amorphous InGaZnO4 of low density (4.75 g/cm³), Zn atom (bonded to 3 O; 2.38 Å from the defect) at interstitial H (charge +1; as a hydroxyl; nearest metals Zn at 2.4 Å, Ga at 2.5 Å, Zn at 2.7 Å, Zn at 3.3 Å and Zn at 3.3 Å) / DFT-r2SCAN (remark: such values missed their lab check; a learned potential made the glass; includes a lasting rearrangement of the glass) / quadrupole coupling C_Q of ⁶⁷Zn 45.3 MHz / field-gradient asymmetry η 0.48
a-InZnO (In:Zn = 1:3), Zn atom (bonded to 5 O; to 4 O without the defect; 2.72 Å from the defect) at interstitial H (charge -1; as a hydroxyl; nearest metals Zn at 2.3 Å, Zn at 2.4 Å, Zn at 2.5 Å, Zn at 2.7 Å and Zn at 2.9 Å) / DFT-r2SCAN (remark: such values missed their lab check; a learned potential made the glass; it may ionize in a larger cell; metals trap two of the electrons, and in HSE06 such forms are almost never as stable as charge +1; includes a lasting rearrangement of the glass; the sign means little, as η is near 1) / quadrupole coupling C_Q of ⁶⁷Zn 14.1 MHz / field-gradient asymmetry η 0.92